DFT results

[r²SCAN+rVV10] C6H8N4S (C2/c): mass per unit volume = 1.57 g/cm^3, E_hull (compound itself excluded from the hull) = 194 meV atom⁻¹, E_coh per atom = 4.62 eV/atom
[r²SCAN+rVV10] Cs8Cu16Se32V7W (P1): mass per unit volume = 5.16 g/cm^3, E_hull (compound itself excluded from the hull) = 10 meV atom⁻¹, E_coh per atom = 3.97 eV/atom
[r²SCAN] alpha-bismuth arsenate: mass per unit volume = 7.14 g/cm^3, E_hull (compound itself excluded from the hull) = -135 meV atom⁻¹, E_coh per atom = 4.18 eV/atom [observed: density 7.14 g/cm³ (monoclinic, 298 K)]
[r²SCAN+rVV10] Se4Tb5 (R-3m): mass per unit volume = 8.16 g/cm^3, E_hull (compound itself excluded from the hull) = 30 meV atom⁻¹, DOS at EF = 0.55 per eV per atom
[PBEsol] B20 nickel monosilicide: mass per unit volume = 6.46 g/cm^3, E_hull (compound itself excluded from the hull) = 90 meV atom⁻¹, DOS at EF = 0.32 per eV per atom [observed: NiSi (B31 (MnP type), Pnma): density 5.86 g/cm³]
[r²SCAN+U+rVV10] Al2Fe2Se5 (Cm): mass per unit volume = 4.61 g/cm^3
[r²SCAN+U] Ba3VO5 (I4/mcm): mass per unit volume = 5.74 g/cm^3, E_hull (compound itself excluded from the hull) = -7 meV atom⁻¹
[r²SCAN] RuPt3 (P4/mmm): mass per unit volume = 19.22 g/cm^3, E_hull (compound itself excluded from the hull) = 3 meV atom⁻¹, E_coh per atom = 5.85 eV/atom, DOS at EF = 1.19 per eV per atom
[r²SCAN] Y3U2O10 (C2/m): mass per unit volume = 7.95 g/cm^3, E_hull (compound itself excluded from the hull) = 2 meV atom⁻¹, E_coh per atom = 7.20 eV/atom
[r²SCAN] La2Rh7 (R-3m): mass per unit volume = 10.34 g/cm^3, E_hull (compound itself excluded from the hull) = 10 meV atom⁻¹, E_coh per atom = 5.59 eV/atom, DOS at EF = 0.92 per eV per atom
[r²SCAN+rVV10] La16Pd15Sb32Zn (I-42m): mass per unit volume = 7.89 g/cm^3, E_hull (compound itself excluded from the hull) = 9 meV atom⁻¹, E_coh per atom = 4.51 eV/atom, DOS at EF = 0.60 per eV per atom
[r²SCAN+rVV10] FeSbSe (P21/c): mass per unit volume = 7.99 g/cm^3, E_hull (compound itself excluded from the hull) = 81 meV atom⁻¹, E_coh per atom = 3.65 eV/atom [observed: density 7.65 g/cm³ (arsenopyrite type, 298 K, X-ray density)]
[r²SCAN] MnPt6Sc (P4/mmm): mass per unit volume = 17.16 g/cm^3, E_hull (compound itself excluded from the hull) = 7 meV atom⁻¹, E_coh per atom = 5.96 eV/atom, DOS at EF = 0.80 per eV per atom
[r²SCAN] CeCo2Zn (P63/mmc): mass per unit volume = 8.50 g/cm^3, E_hull (compound itself excluded from the hull) = 102 meV atom⁻¹, E_coh per atom = 3.85 eV/atom, DOS at EF = 1.07 per eV per atom
[r²SCAN] As3RbZn4 (P4/mmm): mass per unit volume = 5.29 g/cm^3, E_hull (compound itself excluded from the hull) = -23 meV atom⁻¹, E_coh per atom = 2.30 eV/atom
[r²SCAN] strontium magnesium fluoride (Cmc21): mass per unit volume = 3.92 g/cm^3, E_hull (compound itself excluded from the hull) = 18 meV atom⁻¹, E_coh per atom = 5.19 eV/atom [observed: SrMgF4 (Cmcm): density 3.9 g/cm³ (X-ray density, X-ray powder diffraction)]
[r²SCAN] AuHf8O48Ti15 (Cm): mass per unit volume = 6.21 g/cm^3, E_hull (compound itself excluded from the hull) = 71 meV atom⁻¹, E_coh per atom = 6.90 eV/atom
[r²SCAN+rVV10] CaIrSn (Pnma): mass per unit volume = 9.05 g/cm^3, E_hull (compound itself excluded from the hull) = -3 meV atom⁻¹, E_coh per atom = 5.06 eV/atom, DOS at EF = 0.51 per eV per atom
[r²SCAN+rVV10] Ag2GeHgSe3Te (Cm): mass per unit volume = 6.53 g/cm^3, E_hull (compound itself excluded from the hull) = 30 meV atom⁻¹, E_coh per atom = 2.90 eV/atom, DOS at EF = 0.01 per eV per atom
[rev-vdW-DF2] SbSe2 (C2/m): mass per unit volume = 5.70 g/cm^3, E_hull (compound itself excluded from the hull) = 2 meV atom⁻¹
[r²SCAN+rVV10] Pb5Te7 (C2/m): mass per unit volume = 7.70 g/cm^3, E_hull (compound itself excluded from the hull) = 183 meV atom⁻¹, E_coh per atom = 2.98 eV/atom, DOS at EF = 0.46 per eV per atom
[r²SCAN+rVV10] PbBiO2Cl (Cmcm): mass per unit volume = 8.31 g/cm^3, E_hull (compound itself excluded from the hull) = -73 meV atom⁻¹, E_coh per atom = 3.99 eV/atom [observed: density 8.16 g/cm³ (perite)]
[HSE06+D3] CrS16W7 (P-6m2): mass per unit volume = 7.69 g/cm^3, E_hull (compound itself excluded from the hull) = 65 meV atom⁻¹
[r²SCAN] Be2MnPt (Fm-3m): mass per unit volume = 10.08 g/cm^3, E_hull (compound itself excluded from the hull) = 4 meV atom⁻¹, E_coh per atom = 4.70 eV/atom, DOS at EF = 0.27 per eV per atom